According to PBE+D3(BJ), barium diselenide (BaSe$_2$) (I4/mmm) has a softest optical mode frequency at q = 0 (negative if unstable) of 46.83 1/cm.

At the PBEsol level, ScAlN$_2$ (R-3m) shows a cell parameter a of 3.033 angstrom, a lattice parameter c of 14.70 angstrom, a crystallographic density D$_x$ of 4.253 g/cm^3 and a ⟨d$_{NN}$⟩ of 2.111 angstrom.

At the LDA level, ZrSiGe$_2$ (P3m1) (remark: doubtful: it includes the strain energy of another functional's geometry) shows a formation energy of -0.10 eV/atom.

At the EAM (force field) level, CoAg$_3$Cu$_2$ (P4mm) (P = 3 GPa) shows a volume per atom of 14.3 Å3/atom.